Computed values

According to r2SCAN meta-GGA, MoNi3Ge2Si2 in Amm2, no. 38 has a volume of 13.0 Å³ per atom.
At the MACE-MPA-0 (machine-learned potential) level, SrGa2 (strontium digallide) in P6/mmm, no. 191 (+3% uniaxial strain parallel to [1-100]) shows a volume of 26.5 Å³ per atom.